First-principles data

α-NaOH (space group Cmcm) / r2SCAN+rVV10 / mean Bader basin volume (Na) 8.5 Å³ / mean Bader basin volume (O) 19.2 Å³ / mean Bader basin volume (H) 2.9 Å³
Zn3AsBr3 (space group Pm) / r2SCAN+rVV10 / mean Bader basin volume (Zn) 15.5 Å³ / mean Bader basin volume (As) 30.0 Å³ / mean Bader basin volume (Br) 36.6 Å³
Zr2Ru5GeB2 (space group P4/mbm) / DFT (r2SCAN) / mean Bader basin volume (Zr) 12.2 Å³ / mean Bader basin volume (Ru) 15.9 Å³ / mean Bader basin volume (Ge) 13.5 Å³ / mean Bader basin volume (B) 7.7 Å³
FeBi2 (space group I4/mcm) / DFT (r2SCAN) / mean Bader basin volume (Fe) 15.2 Å³ / mean Bader basin volume (Bi) 28.2 Å³
C15H13BrN2O (space group P21) / r2SCAN+rVV10 / mean Bader basin volume (C) 10.1 Å³ / mean Bader basin volume (H) 6.1 Å³ / mean Bader basin volume (O) 16.4 Å³ / mean Bader basin volume (N) 15.3 Å³ / mean Bader basin volume (Br) 39.0 Å³
Ba6Ca6Mg(CO3)13 (space group R3) / DFT (r2SCAN) / mean Bader basin volume (Ba) 23.4 Å³ / mean Bader basin volume (Ca) 11.8 Å³ / mean Bader basin volume (Mg) 4.6 Å³ / mean Bader basin volume (C) 3.2 Å³ / mean Bader basin volume (O) 14.9 Å³
Na4NiF6 (space group R-3c) / r2SCAN+U / mean Bader basin volume (Na) 8.3 Å³ / mean Bader basin volume (Ni) 8.3 Å³ / mean Bader basin volume (F) 15.2 Å³
Ba3AcSb3 (space group Cc) / r2SCAN+rVV10 / mean Bader basin volume (Ba) 30.0 Å³ / mean Bader basin volume (Ac) 30.2 Å³ / mean Bader basin volume (Sb) 52.3 Å³
Y4IrAl (space group F-43m) / DFT (r2SCAN) / mean Bader basin volume (Y) 20.6 Å³ / mean Bader basin volume (Ir) 37.1 Å³ / mean Bader basin volume (Al) 33.8 Å³
Pr2BiN (space group P4/nmm) / r2SCAN+rVV10 / mean Bader basin volume (Pr) 21.5 Å³ / mean Bader basin volume (Bi) 47.9 Å³ / mean Bader basin volume (N) 15.6 Å³
Sc3Pd4P4 (space group Immm) / DFT (r2SCAN) / mean Bader basin volume (Sc) 10.9 Å³ / mean Bader basin volume (Pd) 16.9 Å³ / mean Bader basin volume (P) 18.2 Å³
LaZn2Sn2 (space group Cmcm) / DFT (r2SCAN) / mean Bader basin volume (La) 23.4 Å³ / mean Bader basin volume (Zn) 16.6 Å³ / mean Bader basin volume (Sn) 30.4 Å³
K2OsCdH6 (space group P-3m1) / DFT (r2SCAN) / mean Bader basin volume (K) 22.7 Å³ / mean Bader basin volume (Os) 18.8 Å³ / mean Bader basin volume (Cd) 25.1 Å³ / mean Bader basin volume (H) 10.7 Å³
K3(CO3)F (space group R-3c) / DFT (r2SCAN) / mean Bader basin volume (K) 18.9 Å³ / mean Bader basin volume (C) 3.8 Å³ / mean Bader basin volume (O) 17.1 Å³ / mean Bader basin volume (F) 16.0 Å³
Ti5S4 (space group I4/m) / DFT (r2SCAN) / mean Bader basin volume (Ti) 10.9 Å³ / mean Bader basin volume (S) 23.3 Å³
La3Pd13B2 (space group P6/mmm) / DFT (r2SCAN) / mean Bader basin volume (La) 20.9 Å³ / mean Bader basin volume (Pd) 17.9 Å³ / mean Bader basin volume (B) 7.2 Å³